Calculated properties

Formula, Symmetry, Case, Method, Result
Ta₃Mo₃C₄N₂, P2, -, HSE06, density of states within about 0.4 eV of the Fermi energy 0.272 states/eV per atom; mixing energy relative to TaMoN₂ and TaMoC₂ in the Pmm2 structure -137.4 meV atom⁻¹
La2SbSe, R-3m, "(11-20) surface, 8.9 Å film", r2SCAN+SOC, density of states within about 0.2 eV of the Fermi energy 0.522 states/eV per atom
PtAu₃(1 0 0) surface, I4/mmm, 10.3 Å film, PBEsol, vacuum work function 5.4 eV
SrNi2Sb2, P4/nmm, -, PBEsol+DMFT, maximum long-time d-shell magnetic moment in the paramagnetic phase 0.101 μ_B; max. instantaneous d moment 0.951 μ_B; m*/m_band 1.326
Zr₅C₃N₂, C2/m, "Mo-for-Zr substitution (site 3 of 3), 1 in 15", HSEsol, density of states within about 0.4 eV of the Fermi energy 0.198 states/eV per atom
Y₅RhAu₄, P4/mmm, "neutral Y vacancy (site 2 of 3), 40-atom cell, from the pure elements", SevenNet-l3i5 (machine-learned potential), formation energy E_f 2.0 eV
GdCuO₂(11-20) surface, R-3m, 7.2 Å film, HISS, VBM depth below vacuum 5.1 eV
Cd₅ZnS₄Te₂, Pmm2, -, PET-OMat-S (machine-learned potential), V/N 28 Å³/atom